Calculated properties

crystal  symmetry  case  functional  D(E) averaged from about 0.4 eV below to about 0.4 eV above E_F [states/eV per atom]
Zr5TaSb2  C2/c, no. 15  neutral antimony-on-tantalum antisite, 32-atom simulation cell  HSE06  0.587